DFT results

Interstitial F next to interstitial O in diamond-cubic Ge (Fd-3m) (at the measured lattice, charge +1, atom: Ge with 1 O at 1.78 Å, 1 F at 1.88 Å and 2 Ge at 2.41 Å, 1.8 Å from the defect) was studied in HSE06 ΔSCF on r²SCAN geometries (remark: such values missed their lab check; one k-point can split like atoms by about 0.3 eV; it made Ge-O's shifts about four times too small), where its core-level Ge 2p binding-energy shift (relative to the perfect crystal) equals 1.37 eV.